Calculated properties

compound  space group  functional  K/μ  longitudinal sound velocity vL [km s⁻¹]  transverse sound velocity [km s⁻¹]  average elastic wave velocity vm [km s⁻¹]  characteristic Debye temperature Θ [K]  minimal lattice thermal conductivity (k_min) [W/(m K)]
KZn2(BO3)Cl2  R32  r2SCAN meta-GGA  2.35  4.49  2.34  2.62  284  0.68